DFT results

| Crystal | Space group | Case | Method | Remark | Result |
|---|---|---|---|---|---|
| As3 Cu4 Ge1 Sr2 | P-4m2 | neutral arsenic monovacancy (V_As) (5-fold site), 30-atom simulation cell | r2SCAN+SOC | - | DOS near EF (about ±0.4 eV) 0.339 states/eV per atom |
| Ca1 Pt1 Zn2 | R3m | - | PBEsol | - | frequency of the lowest Γ-point optical mode (negative values denote imaginary frequencies) 70.46 1/cm |
| C2 Fe5 V1 | P2_1 | - | SevenNet-0 (machine-learned potential) | - | speed of sound (shear waves, polycrystal) 2.146 km s⁻¹; θD from elastic constants 339.6 K |
| NdP | Fm-3m | - | PBEsol | - | formation energy -1.5 eV per atom |
| Cd1 Pb1 Se1 Te1 | R3m | - | PBEsol | - | a 4.429 Å; c-axis length 22.82 Å |
| Ag2 Se4 Te1 | Pbam | tellurium-site vanadium, 1-in-4 replacement | r2SCAN+rVV10 | doubtful: it includes the strain energy of another functional's geometry | ΔE_sub -2.6 eV |
| La8 P4 S1 Se2 | C2/m | - | HSEsol | - | calculated bandgap energy 0.0 eV |
| As2 S1 Te2 | R-3m | - | HSE06+D3 | - | calculated smallest direct gap 1.059 eV |
| Cs2Pd3S4 | Fmmm | (110) surface, 10.8 Å film | r²SCAN | doubtful: a missing or small moment may come from starting with too little spin, or none | workfunction 4.0 eV |
| Au4 Hf1 Mg3(110) surface | P4/mmm | slab thickness = 11.4 Å | HISS | - | workfunction 4.1 eV |
| Ca1 Rb2 S2 Se2 Zn2 | Cm | - | r²SCAN | doubtful | orientationally averaged effective hole mass (harmonic average) 0.887 mₑ |
| Y4SiSe3 | I4/mmm | (100) surface, 8.6 Å film | r²SCAN | - | γ_surf 0.6 J m⁻² |